DFT results

Crystal & Symmetry & Case & Method & Result \\
\hline
MoVC$_2$ & P4/mmm & - & PBEsol & density of states within about 0.2 eV of the Fermi level 0.569 states/eV per atom; mean Fermi velocity 5.326 10⁵ m/s \\
Ti$_3$Ba$_4$O$_{10}$ & Cmce & +2.4% axial strain along [010] at fixed cross-section & PBEsol & electron effective mass 0.65 m_e \\